diamond-cubic Ge [Fd-3m], Be migration by the interstitial mechanism, path: the lowest for long-range travel, charge +2 by PBEsol (remark: the same calculation in r2SCAN missed its lab check) -> hydrostatic component of the migration elastic dipole, saddle vs orientation-averaged minimum, positive for lattice expansion -1.2 eV